DFT results

Within HSE06 (partly with r2SCAN force constants) + T-matrix and Boltzmann transport, H<sub>As</sub> in ZB GaAs (charge state 0, off-center H resembling a vacancy-interstitial pair, defect density 1e20 cm⁻³) (remark: the same calculation in r2SCAN missed its lab check; from a small supercell, whose images affect the defect strongly; rough, as an atom is too loosely held to be harmonic) is found to have a lattice thermal conductivity κ<sub>L</sub> at 200 K of 16.9 W/mK, a lattice thermal conductivity κ<sub>L</sub> at 400 K of 11.4 W/mK and a lattice thermal conductivity κ<sub>L</sub> at 600 K of 8.83 W/mK.

Within PBEsol (partly with r2SCAN force constants) + T-matrix and Boltzmann transport, Ga<sub>Si</sub> in zinc blende GeSi (ordered structure, -1 charge state, defect concentration 1×10²⁰ cm⁻³, electron-phonon scattering neglected) (remark: the same calculation in r2SCAN missed its lab check on dopants that give free carriers; the real, disordered material conducts heat much less well) is found to have a lattice thermal conductivity κ<sub>L</sub> at 200 K of 94.2 W/mK, a lattice thermal conductivity κ<sub>L</sub> at 400 K of 49.9 W/mK and a lattice thermal conductivity κ<sub>L</sub> at 600 K of 34.6 W/mK.

Ni on B's site in cubic BAs [F-43m] (charge -1, 2 unpaired electrons, no free-carrier scattering, 1e20 defects/cm³) was studied in HSE06 (partly with r2SCAN force constants) + T-matrix and Boltzmann transport (remark: the same calculation in r2SCAN missed its lab check on dopants that give free carriers; leaves out scattering by the defect's spin or reorientation; from a small supercell, whose images affect the defect strongly; rough, as an atom is too loosely held to be harmonic), where its lattice thermal conductivity κ<sub>L</sub> at 200 K equals 77.7 W/mK, its lattice thermal conductivity κ<sub>L</sub> at 400 K equals 75.0 W/mK and its lattice thermal conductivity κ<sub>L</sub> at 600 K equals 68.5 W/mK.

Within HSE06 (partly with r2SCAN force constants) + T-matrix and Boltzmann transport, interstitial Mg in C [Fd-3m] (charge +2, no free-carrier scattering, 1e20 defects/cm³) (remark: the same calculation in r2SCAN missed its lab check on dopants that give free carriers; from a small supercell, whose images affect the defect strongly) is found to have a lattice thermal conductivity κ<sub>L</sub> at 200 K of 1410 W/mK, a lattice thermal conductivity κ<sub>L</sub> at 400 K of 490 W/mK and a lattice thermal conductivity κ<sub>L</sub> at 600 K of 384 W/mK.

O<sub>N</sub> in wurtzite InN (defects of charge +1 at 1×10²⁰ cm⁻³, no scattering by free electrons or holes, mean over crystal directions) was studied in HSE06 (partly with r2SCAN force constants) + T-matrix and Boltzmann transport (remark: the same calculation in r2SCAN missed its lab check on dopants that give free carriers; the defect's scattering is probably a little low), where its lattice thermal conductivity κ<sub>L</sub> at 200 K equals 169 W/mK, its lattice thermal conductivity κ<sub>L</sub> at 400 K equals 76.9 W/mK and its lattice thermal conductivity κ<sub>L</sub> at 600 K equals 48.5 W/mK.

Li<sub>Si</sub> in 4H-SiC [P6<sub>3</sub>mc, no. 186] (4H polytype, quasi-cubic Si site, charge q = 0, spin moment 3 μ<sub>B</sub>, defect density 1 × 10²⁰ cm⁻³, orientational average) was studied in HSE06 (partly with r2SCAN force constants) + T-matrix and Boltzmann transport (remark: the same calculation in r2SCAN missed its lab check; leaves out scattering by the defect's spin or reorientation; the change in the bonds probably reaches beyond the atoms calculated; from a small supercell, whose images affect the defect strongly), where its lattice thermal conductivity κ<sub>L</sub> at 200 K equals 308 W/mK, its lattice thermal conductivity κ<sub>L</sub> at 400 K equals 144 W/mK and its lattice thermal conductivity κ<sub>L</sub> at 600 K equals 99.6 W/mK.

Within PBEsol (partly with r2SCAN force constants) + T-matrix and Boltzmann transport, H<sub>i</sub> in zinc blende InAs (defect charge +1, concentration 1e20 cm⁻³, carrier-phonon scattering not included) (remark: the same calculation in r2SCAN missed its lab check on dopants that give free carriers; the defect's scattering is probably a little low; the host's gap nearly or wholly closes in this functional; rough, as an atom is too loosely held to be harmonic) is found to have a lattice thermal conductivity κ<sub>L</sub> at 200 K of 14.2 W/mK, a lattice thermal conductivity κ<sub>L</sub> at 400 K of 8.02 W/mK and a lattice thermal conductivity κ<sub>L</sub> at 600 K of 5.49 W/mK.

Si<sub>Al</sub> in wurtzite AlN [P6<sub>3</sub>mc, no. 186] (defects of charge +1 at 1×10²⁰ cm⁻³, no scattering by free electrons or holes, mean over crystal directions) was studied in PBEsol (partly with r2SCAN force constants) + T-matrix and Boltzmann transport (remark: the same calculation in r2SCAN missed its lab check on dopants that give free carriers; the defect's scattering is probably a little low), where its lattice thermal conductivity κ<sub>L</sub> at 200 K equals 526 W/mK, its lattice thermal conductivity κ<sub>L</sub> at 400 K equals 187 W/mK and its lattice thermal conductivity κ<sub>L</sub> at 600 K equals 114 W/mK.

Within PBEsol (partly with r2SCAN force constants) + T-matrix and Boltzmann transport, As<sub>P</sub> in zinc blende AlP (uncharged defects, concentration 1×10^20 cm^-3) (remark: the same calculation in r2SCAN missed its lab check) is found to have a lattice thermal conductivity κ<sub>L</sub> at 200 K of 77.9 W/mK, a lattice thermal conductivity κ<sub>L</sub> at 400 K of 39.4 W/mK and a lattice thermal conductivity κ<sub>L</sub> at 600 K of 26.4 W/mK.

Within PBEsol (partly with r2SCAN force constants) + T-matrix and Boltzmann transport, Hf<sub>Ge</sub> in diamond-cubic Ge [Fd-3m, no. 227] (charge state 0, off-center Hf resembling a vacancy-interstitial pair, defect density 1e20 cm⁻³) (remark: the same calculation in r2SCAN missed its lab check; rough, as its electronic state depends on the k-points; the host's gap nearly or wholly closes in this functional; rough, as an atom is too loosely held to be harmonic; sensitive to a small gap between the defect's levels) is found to have a lattice thermal conductivity κ<sub>L</sub> at 200 K of 11.9 W/mK, a lattice thermal conductivity κ<sub>L</sub> at 400 K of 9.09 W/mK and a lattice thermal conductivity κ<sub>L</sub> at 600 K of 7.38 W/mK.

Interstitial H in diamond cubic Si [Fd-3m] (charge -1, no free-carrier scattering, 1e20 defects/cm³) was studied in PBEsol (partly with r2SCAN force constants) + T-matrix and Boltzmann transport (remark: the same calculation in r2SCAN missed its lab check on dopants that give free carriers; from a small supercell, whose images affect the defect strongly), where its lattice thermal conductivity κ<sub>L</sub> at 200 K equals 163 W/mK, its lattice thermal conductivity κ<sub>L</sub> at 400 K equals 71.6 W/mK and its lattice thermal conductivity κ<sub>L</sub> at 600 K equals 46.3 W/mK.

C on Hf's site in monoclinic HfO2 [P21/c] (charge -4, C relaxed off the site, like an interstitial beside a vacancy, no free-carrier scattering, 1e20 defects/cm³, averaged over directions) was studied in PBEsol (partly with r2SCAN force constants) + T-matrix and Boltzmann transport (remark: the same calculation in r2SCAN missed its lab check on dopants that give free carriers; the defect's scattering is probably a little low; the host's anharmonic force constants fit less well than usual), where its lattice thermal conductivity κ<sub>L</sub> at 200 K equals 11.2 W/mK, its lattice thermal conductivity κ<sub>L</sub> at 400 K equals 6.78 W/mK and its lattice thermal conductivity κ<sub>L</sub> at 600 K equals 5.05 W/mK.